DFT results

With HSE, we obtain for Sc2GeSb2Se7 [P-3m1, No. 164] (biaxially strained by +0.75% in the (0001) plane) a computed band-gap energy of 0.73 eV.

With GGA-PBEsol, we obtain for Zn2MgO3 [P3m1, No. 156] a wavenumber of the lowest-lying optical phonon at the Brillouin zone centre (negative if imaginary) of 82.94 1/cm.

Calculations on Nb2TaN3 [R32, No. 155] with optB88-vdW yield a computed band-gap energy of 0.00 eV.

With MACE-MPA-0+D3(BJ) (machine-learned potential), we obtain for ordered PbZr0.5Ti0.5O3 [Pmm2, No. 25] (remark: without LO-TO splitting) a highest optical phonon frequency at Γ of 702 1/cm.

With GGA-PBEsol, we obtain for WGeSi [Cmmm] an electronic DOS in a window of about ±0.2 eV centered on the Fermi energy of 0.195 states/eV per atom.

With PET-OMat-S (machine-learned potential), we obtain for C15 HfW2 [Fd-3m] (+2% uniaxial strain along [111]) a ΔE vs. the undeformed cell of 5.589 meV atom⁻¹ and a uniaxial tensile stress (negative in compression) of 4.898 GPa.

Calculations on SnCu2O3 [Cc, No. 9] with GGA-PBE (remark: doubtful: the gap is so narrow that the bands may be inverted) yield a CBM effective mass of 1.75 m_0.

With r²SCAN, we obtain for ordered Hf0.75Zr0.25O2 [P-42m, No. 111] a ΔEf of -3.85 eV per atom.

Calculations on TaGaMnO5 [C2/c, No. 15] with r²SCAN yield a largest local magnetic moment (spin contribution) of 4.580 μ_B.

With GGA-PBEsol, we obtain for a two-dimensional (2D) nanosheet of PtSe2 (+1% in-plane uniaxial strain perpendicular to the shortest lattice vector) (remark: without LO-TO splitting) a highest optical phonon frequency at Γ of 230 1/cm.

With GGA-PBEsol, we obtain for LaKO2 [R-3m, No. 166] (remark: without LO-TO splitting) a highest optical phonon frequency at Γ of 413 1/cm.

With HSE06@PBE, we obtain for ordered Ge0.125Si0.875 [Pmm2, No. 25] (at p = 2 GPa) a computed minimum direct energy gap of 1.181 eV.

Calculations on AlBAs2 [P-3m1, No. 164] with optB86b-vdW yield an electronic DOS in a window of about ±0.2 eV centered on the Fermi energy of 0.346 states/eV per atom.

With r²SCANh, we obtain for ordered Zn0.5Cd0.5Te [P-4m2, No. 115] a computed minimum direct energy gap of 1.753 eV.

With GGA-PBE, we obtain for MgCu2Si2O6 [R-3, No. 148] a CBM effective mass of 0.58 m_0.

With PBE+D3(BJ), we obtain for AgGaO2 [P4/mmm] a ρ of 6.748 g/cm³, a mean NN distance of 2.076 Å, a unit-cell edge length a of 3.799 Å, a c-axis lattice parameter of 3.575 Å and a ⟨dNN⟩ (Ag site, 4-fold coordination) of 2.608 Å.